Task: estimate the DD-r²SCANH result for SrCaAsCl in R3m.
Answer: calculated band gap Eg 2.58 eV